CeIrSn [P-62m] | r2SCAN | ΔE_f -0.91 eV per atom
PbCrSbO6 [P-31c] | r²SCAN+U | ΔE_f -1.67 eV per atom
TaWC [P3m1] | r2SCAN | ΔE_f -0.36 eV per atom
Co13Ni3 [Amm2] | r2SCAN | ΔE_f 0.01 eV per atom
ZnNiCoO(PO4)2 [Pnma] | r²SCAN+U | ΔE_f -1.84 eV per atom
NbV2Ir3 [P4/mmm] | r2SCAN | ΔE_f -0.58 eV per atom
PdCuAs [I4mm] | r2SCAN | ΔE_f -0.11 eV per atom
Sr3MgPtO6 [R-3c] | r2SCAN | ΔE_f -2.50 eV per atom
PdCu4Au [F-43m] | r2SCAN | ΔE_f -0.03 eV per atom
CdPd2PtO6 [Cmmm] | r2SCAN | ΔE_f -0.77 eV per atom
BaAg4Br6 [I-42m] | r²SCAN+rVV10 | ΔE_f -0.95 eV per atom
Li3NiMn3O8 [P-1] | r²SCAN+U | ΔE_f -1.98 eV per atom
Li4BaCu3F12 [Im-3] | r2SCAN | ΔE_f -2.74 eV per atom
MnAl3 [I4/mmm] | r2SCAN | ΔE_f -0.22 eV per atom [observed: MnAl3 (phase not stated): formation enthalpy -15.3 kcal/mol (298 K)]
Ag3CrBr2Cl6 [C2/m] | r²SCAN+U | ΔE_f -0.76 eV per atom
Li2CoGaF8 [Cmmm] | r²SCAN+U | ΔE_f -2.77 eV per atom